With RPBE on rescaled r2SCAN geometries, we obtain for the bound H–vacancy pair, with the vacancy on the Si site, in cubic Co1 Si1 [P213] (H next to 3 Co, including the vacancy's formation, H taken from H2 gas, removed Si referred to the pure element) (remark: not checked against measurements) a solution energy (without zero-point energy) of 2.20 eV and a solution energy (with zero-point energy from r2SCAN) of 2.26 eV.

With DFT-r2SCAN, we obtain for substitutional zirconium on the nickel site (Zr_Ni) in trigonal Al3 Ni2 [P-3m1] (rich limits set by the pure elements or spontaneous vacancies, ignoring other compounds) (remark: not checked against measurements) a solution energy (Ni-rich, Zr from bulk Zr) of 2.78 eV and a solution energy (Al-rich, Zr from bulk Zr) of 1.19 eV.

Calculations on Pd on Nb's site in NbC [Fm-3m] with optB86b-vdW on r2SCAN geometries (remark: not checked against measurements) yield a solution energy (against bulk Pd and bulk Nb) of 4.57 eV.

With rev-vdW-DF2 on r2SCAN+rVV10 geometries, we obtain for one Ar atom in glassy Na2Si2O5 (at one cell's lowest site, centred 2.26 Å from the nearest atom of the undisturbed glass, closest contact Ar to Na 2.73 Å) (remark: not checked against measurements; a learned potential made the glass; bonds of the glass change) a solution energy (from the free gas, negative if bound) of 0.21 eV.

With PBEsol on r2SCAN geometries, we obtain for substitutional beryllium on the nitrogen site (Be_N) in tetragonal Al1 N2 Ti1 [I41/amd] (an ordered alloy) (remark: not checked against measurements) a solution energy (against bulk Be and N2) of 6.89 eV.

Calculations on the lithium interstitial (Li_i) in hexagonal Zr [P63/mmc] with optB86b-vdW on r2SCAN geometries (remark: not checked against measurements) yield a solution energy (against bulk Li) of 2.44 eV.

Calculations on substitutional tin on the nitrogen site (Sn_N) in hexagonal N1 Nb1 [P-6m2] (rich limits set by the pure elements or spontaneous vacancies, ignoring other compounds) with PBEsol on r2SCAN geometries (remark: not checked against measurements) yield a solution energy (Nb-rich, Sn from bulk Sn) of 8.49 eV and a solution energy (N-rich, Sn from bulk Sn) of 11.16 eV.

With DFT-r2SCAN, we obtain for Au on Ta's site in Ta2AlC [P63/mmc] (remark: not checked against measurements) a solution energy (against bulk Au and bulk Ta) of 2.80 eV.

Calculations on Sb on V's site in V2N [P-31m] with RPBE on r2SCAN geometries (remark: not checked against measurements) yield a solution energy (against bulk Sb and bulk V) of 4.83 eV.

With RPBE on r2SCAN geometries, we obtain for interstitial Ga in Ta2N [P-31m] (remark: not checked against measurements; it pushes an atom of N off its site) a solution energy (against bulk Ga) of 5.50 eV.

With RPBE on r2SCAN geometries, we obtain for substitutional gallium on the silicon site (Ga_Si) in orthorhombic Si1 Ti1 [Pnma] (remark: not checked against measurements) a solution energy (against bulk Ga and bulk Si) of 0.61 eV.

Calculations on one Xe atom in glassy TiSi2O6 (at one cell's lowest site, centred 3.06 Å from the nearest atom of the undisturbed glass, closest contact Xe to O 3.22 Å) with r2SCAN+rVV10 (remark: not checked against measurements; a learned potential made the glass) yield a solution energy (from the free gas, negative if bound) of -0.25 eV and a zero-point correction to the solution energy of 0.01 eV.

With PBEsol on r2SCAN geometries, we obtain for substitutional indium on the aluminum site (In_Al) in cubic Al1 Mo3 [Pm-3n] (remark: not checked against measurements) a solution energy (against bulk In and bulk Al) of 1.60 eV.

Calculations on interstitial Ga in NbB2 [P6/mmm] with RPBE on r2SCAN geometries (remark: not checked against measurements; it pushes an atom of B off its site) yield a solution energy (against bulk Ga) of 8.17 eV.

Calculations on the tin interstitial (Sn_i) in orthorhombic Si2 Zr1 [Cmcm] with optB86b-vdW on r2SCAN geometries (remark: not checked against measurements; it pushes an atom of Si off its site) yield a solution energy (against bulk Sn) of 3.92 eV.

With r2SCAN+rVV10 on r2SCAN geometries, we obtain for an extra Zn atom in amorphous Nb2O5 (charge +2, Fermi level at mid-gap, mean over cells' lowest sites) (remark: not checked against measurements; a learned potential made the glass) a solution energy (against bulk Zn) of -2.74 eV and a solution energy (against a free Zn atom) of -4.42 eV.